Calculated properties

LaZn2As2, (10-11) slab, ~10 Å thick, indexed on the ordered crystal's axes, outermost Zn replaced by Mg by HSEsol+SOC => calculated band gap 0.00 eV
Ga3AlP4 (space group P-1), neutral P vacancy (site 1 of 4), 32-atom cell by PBEsol => calculated gap between filled and empty levels 0.000 eV
Cs2NbSeCl5 (space group I4mm), (100) surface, 7.3 Å film by PBEsol => electron affinity 4.45 eV
NbPtSi (space group Pnma, orthorhombic), Hf incorporated on the Nb sublattice (Hf_{Nb}), 1-in-8 replacement by r2SCAN => substitution energy -0.93 eV
CaZnAsH (space group Cmc2_1, orthorhombic) by PBEsol => volume 17.4 Å³ per atom
MgSi2O5 (001) surface (space group Cmcm, orthorhombic), d_slab = 4.8 Å by HSE06 => calculated band gap 4.68 eV
B20 FeSi, Bi incorporated on the Si sublattice (Bi_{Si}), 1-in-16 replacement by PET-OMat-S (machine-learned potential) => substitution energy 4.52 eV
rock-salt ThN (001) surface, d_slab = 7.7 Å by PBEsol => surface energy 1.36 J/m²
Pt2Pd3Zn2, (100) slab, ~13 Å thick, indexed on the ordered crystal's axes, outermost Pd replaced by Ni by vdW-DF-cx => spin polarisation near the Fermi level -34.06 %, largest spin moment on one atom 0.654 μB
Ag7In (space group Fm-3m, cubic), Cd incorporated on the In sublattice (Cd_{In}), 1-in-4 replacement by BEEF-vdW => density of states within about 0.4 eV of the Fermi level 0.257 states/eV per atom
K2Po (space group Fm-3m), (111) surface, 4.8 Å film by r2SCAN => calculated band gap 2.13 eV
AuAsTe (space group Pca21), sheet, 1 layer by r2SCAN+D3(BJ) => cleavage energy 0.45 J/m²